{"formula": "diamond cubic Si", "sg": "Fd-3m", "case": "Pt on Si's site next to interstitial O, charge -1, spin 1/2, about Cs symmetry, nucleus: Pt with 4 Si at 2.29 to 2.34 Å, part of the defect and with the most spin", "xc": "PBEsol on HSE06 geometries", "remark": "not a gapped ground state in this method; sensitive to the k-mesh", "Voronoi spin population of the atom [electrons]": 0.104}